PBEsol (partly with r2SCAN force constants) + T-matrix and Boltzmann transport run on rhombohedral indium gallium zinc oxide (R3m, no. 160), substitutional Nb impurity at the Zn site, ordered model, q = +3, n_def = 1×10²⁰ cm⁻³, without phonon-carrier scattering (remark: the same calculation in r2SCAN missed its lab check on dopants that give free carriers; the defect's scattering is probably a little low; the real, disordered material conducts heat much less well) finished: mean defect scattering rate of 0.5 THz phonons = 0.059 ns⁻¹, mean defect scattering rate of 1 THz phonons = 1.5 ns⁻¹
RPBE//rev-vdW-DF2 run on the reaction Zr(C2H5)Br3* + H* → ZrBr3* + C2H6* on Al-terminated D023-ZrAl3(110) (remark: this method puts whole depositions too far uphill) finished: ΔE of reaction with adsorbates at infinite separation = -0.29 eV
r2SCAN+rVV10 run on low-cristobalite SiO2(101) with 4.9 NH2 per square nanometre, etch step (*O)3SiF + HF(g) + NH3(g) → (*O)2SiF2 + *OH + NH3(g) (HF breaking the Si-O back bond, with NH3 as the proton's relay), simulation cell of 1.63 nm² (remark: the surface is metastable, as it has a lower form) finished: HOMO level of the slab before the etch step (E_vac = 0) = -5.86 eV, lowest unoccupied level of the slab relative to the vacuum level before reaction = -0.60 eV, E_HOMO − E_vac of the slab (after the step, any gaseous product desorbed) = -5.99 eV, E_LUMO of the reacted slab (E_vac = 0, any gas product removed) = -0.76 eV
HSE06 run on beta-gallium(III) oxide, Mg–Fe complex (Mg_Ga–Fe_Ga), charge +1, spin 3/2, on the Ga site with 6 O at a mean 2.00 Å and the Ga site with 6 O at a mean 2.00 Å, about C1 symmetry, nucleus: O with 1 Fe at 1.91 Å and 3 Ga at 1.92 to 2.20 Å, 1.91 Å from the atom with the most spin (remark: the ground state is unsure) finished: isotropic ¹⁷O hyperfine constant A_iso = -2.14 MHz, axial component of the ¹⁷O hyperfine tensor, (A∥ − A_iso)/2 = 5.67 MHz, ¹⁷O NQCC = -5.83 MHz, quadrupole asymmetry parameter = 0.60, spin density integrated over the atom's Voronoi cell = -0.080 electrons, integrated p spin density inside the atomic PAW sphere = -0.074 electrons
HSE06 on r2SCAN geometries run on In-Zn-O in the amorphous phase (In:Zn at. ratio 1:5), H atom (neighbours Zn at 1.79 Å (which has 3 O), Zn at 1.82 Å (3 O), Zn at 2.00 Å (3 O); nearest O at 2.69 and 2.77 Å) at an O vacancy holding one H (charge -1; as H on metal; the missing O was bonded to 1 In and 3 Zn; nearest metals Zn at 1.8 Å, Zn at 2.0 Å, Zn at 2.2 Å, In at 2.7 Å and Zn at 3.0 Å) (remark: such values missed their lab check, which had only other elements; a learned potential made the glass; it may ionize in a larger cell; metals trap two of the electrons, and in HSE06 such forms are almost never as stable as charge +1; includes a lasting rearrangement of the glass) finished: ²H quadrupolar coupling constant (C_Q) = -0.032 MHz, η (EFG) = 0.19
r2SCAN+rVV10//rev-vdW-DF2 run on the reaction MoO2(acac)2* → MoO(acac)2* + O* on Mo(321) precovered with 5.4 Al per nm², 1.67 nm² cell, acac: acetylacetonate (remark: the same calculation in rev-vdW-DF2 missed its lab check on clean surfaces' barriers; the clean surface was searched harder than the layer) finished: coverage-induced shift of the transition-state energy from its clean-surface value, both relative to the gas phase = 1.75 eV
rev-vdW-DF2 run on SiCH3 on the Al/Cu-terminated (101) facet of the θ phase of CuAl2 finished: adsorbate net charge from Bader charge analysis = -0.88 e, ΔΦ_ads at an area of 1.41 nm² per adsorbate = -0.20 eV, largest harmonic frequency of the adsorbed species = 3026 cm^-1
r2SCAN+rVV10 run on m-ZrO2(001) with 7.5 bridging OH nm⁻², after Cl substitution of 7.5 OH nm⁻², surface area of 1.07 nm² per cell finished: average Bader charge, before surface modification, on surface Zr atoms that receive 2 added Cl = 2.66 e, mean net atomic charge (Bader) after modification, surface Zr with 2 added Cl neighbours = 2.60 e, ⟨d(Zr–O)⟩ of the intact back bonds before modification for surface Zr bonded to 2 of the added Cl atoms = 2.172 Å, post-modification average Zr–O back-bond distance (unbroken bonds) at surface Zr sites with 2 added Cl = 2.103 Å